Formula & Symmetry & Functional & Electron effective mass [electron masses] \\
\hline
La3YPd4O10 & Pm & DFT (PBEsol) & 1.24 \\
Li$_2$ThPbSe$_4$ & P2/m & DFT (PBEsol) & 0.75 \\
Mg3Ta2O8 & R-3m & TASK & 2.26 \\
AgAuAlAsS$_4$ & P1 & DFT (PBEsol) & 0.53 \\
BaSr$_2$Pb$_3$SeS$_5$ & Cm & DFT (PBEsol) & 0.26 \\
AgCNSe & Pnnm & WC & 0.47 \\
ZnInAsS & R3m & r2SCAN meta-GGA & 0.09 \\
RbLiSe & P-6m2 & HSE06 hybrid DFT & 0.30 \\